Computed values

According to r2SCAN+rVV10, Si(OEt)4 adsorbed on hydroxylated bixbyite Y2O3(111), with 3.1 bridging OH per nm² (intact molecule, surface coverage 0.52 nm^-2) has a shortest bond length between an O atom of the adsorbate and an Y atom of the surface of 2.38 Å, a shortest bond length between an Si atom of the adsorbate and an O atom of the surface of 1.75 Å, a largest change in Si–O bond distance upon adsorption of 0.111 Å and a largest change in C–O bond distance upon adsorption of -0.022 Å.